DFT results

Within DFT (LDA), Hf3SiSe8 (space group C2/m) is found to have an electronic density of states near the Fermi level (within about 0.4 eV) of 0.257 states/eV per atom. Sr3CrN3 (space group P63/m) (+3% uniaxial strain along [0001]) was studied in DFT-PBE, where its electronic density of states near the Fermi level (within about 0.4 eV) equals 0.285 states/eV per atom, its strain energy E_s equals 4.287 meV/atom and its uniaxial stress (tension positive) equals 2.307 GPa. Within PBE+D3(BJ), Al3B5N8 (space group P3m1) is found to have an electronic density of states near the Fermi level (within about 0.4 eV) of 0.189 states/eV per atom. W3Mo5N8 (space group C2/m) (+2% uniaxial strain along [001], other dimensions held) was studied in DFT (r2SCAN), where its electronic density of states near the Fermi level (within about 0.4 eV) equals 0.424 states/eV per atom, its strain energy E_s equals 6.712 meV/atom and its uniaxial stress (tension positive) equals 10.48 GPa. Within optB88-vdW, HfZr4TiN6 (space group Cm) (-2.4% isotropic strain within the (100) plane) is found to have an electronic density of states near the Fermi level (within about 0.4 eV) of 0.303 states/eV per atom. Within PBE+D3(BJ), WSeTe (space group Pm) (+2% isotropic strain within the (001) plane) is found to have an electronic density of states near the Fermi level (within about 0.4 eV) of 0.320 states/eV per atom, a strain energy E_s of 9.694 meV/atom and a direction-averaged in-plane stress σ_ip (positive for tension) of 3.161 GPa. Au5CuSn6 (space group P-3m1) (-1.6% isotropic strain within the (0001) plane) was studied in DFT (r2SCAN), where its electronic density of states near the Fermi level (within about 0.4 eV) equals 0.321 states/eV per atom and its direction-averaged in-plane stress σ_ip (positive for tension) equals -2.694 GPa. Within DFT-PBEsol, HfWTi2O8 (space group Cmmm) (uniaxial [100] strain of -3%, laterally clamped) is found to have an electronic density of states near the Fermi level (within about 0.4 eV) of 0.508 states/eV per atom, a highest spin moment of any atom of 0.000 Bohr magnetons and a spin polarization ratio near the Fermi energy of 27.28 %. Within DFT (r2SCAN), Ti7C3N4 (space group R3m) (-1.5% isotropic strain within the (11-20) plane) is found to have an electronic density of states near the Fermi level (within about 0.4 eV) of 0.301 states/eV per atom, a strain energy E_s of 8.539 meV/atom and a direction-averaged in-plane stress σ_ip (positive for tension) of -9.659 GPa. Within DFT (LDA), ScMn2AlC (space group P4/mmm) (spin-restricted) is found to have an electronic density of states near the Fermi level (within about 0.4 eV) of 1.005 states/eV per atom. NbWTa2S3Te3Se2 (space group P3m1) was studied in rVV10, where its electronic density of states near the Fermi level (within about 0.4 eV) equals 0.633 states/eV per atom. In (space group Pm-3m) (at 1 GPa) was studied in DFT (r2SCAN), where its electronic density of states near the Fermi level (within about 0.4 eV) equals 0.500 states/eV per atom.